Computed values

* Au3Cu3Ga2 in Pmmm, orthorhombic: PET-OMat-S (machine-learned potential) bulk modulus B_0 119 GPa
* Cu2ZnZrSe4 in Ama2, orthorhombic: DFT (PBEsol) energy relative to the I-42m ordering -35.47 meV per atom
* BaSrScFeO6 in F-43m, cubic: DFT (r2SCAN) average volume per atom 12.4 Å³ per atom
* ilmenite-type ZnSiO3, -1% biaxial strain in the (10-10) plane: SG4 (remark: doubtful) hole eff. mass (directional harmonic avg.) 2.016 m_e
* Ta3Ti5 in R32, rhombohedral, on the lattice of Ta3W5: LAK D(E) averaged from about 0.2 eV below to about 0.2 eV above E_F 1.314 states/eV per atom
* Sn2Zn2TeSSe2 in P3m1, at 4 GPa: optPBE-vdW average volume per atom 26.1 Å³ per atom
* LiBGeO4 in I-4, tetragonal, +0.5% biaxial strain in the (110) plane: DFT (PBEsol) (remark: without LO-TO splitting) top zone-centre optical mode 921 cm^-1
* Cd3HgS4 in Amm2, orthorhombic, +1.5% biaxial strain in the (010) plane: DFT-LDA hole eff. mass (directional harmonic avg.) 0.306 m_e, strain energy per atom 2.776 meV per atom, average in-plane stress (σ_xx + σ_yy)/2 (tensile > 0) 1.190 GPa